Computed values

## In2TeO6 (Pnnm)
r²SCAN shifted to the HSE06 gap results
zero-frequency electronic refractive index: 1.88
high-frequency dielectric constant ε_∞: 3.54
real part of the complex refractive index at 589 nm: 1.92
double refraction at long wavelengths: 0.067
birefringence at 589 nm: 0.067
Abbe's number: 33

## In2Se5 (C2/c)
r²SCAN+rVV10 shifted to the HSE06 gap results
zero-frequency electronic refractive index: 2.82
high-frequency dielectric constant ε_∞: 7.98
real part of the complex refractive index at 589 nm: 3.24
double refraction at long wavelengths: 0.182
birefringence at 589 nm: 0.231
E_onset (direct absorption, α = 1/μm): 1.95 eV

## Ag2In2SiS6 (Cc)
r²SCAN shifted to the HSE06 gap results
zero-frequency electronic refractive index: 2.39
high-frequency dielectric constant ε_∞: 5.69
real part of the complex refractive index at 589 nm: 2.55
double refraction at long wavelengths: 0.033
birefringence at 589 nm: 0.040
E_onset (direct absorption, α = 1/μm): 2.40 eV

## C7H9N3S (P21/c)
r²SCAN+rVV10 shifted to the HSE06 gap results
zero-frequency electronic refractive index: 1.81
high-frequency dielectric constant ε_∞: 3.29
real part of the complex refractive index at 589 nm: 1.86
double refraction at long wavelengths: 0.284
birefringence at 589 nm: 0.318
Abbe's number: 23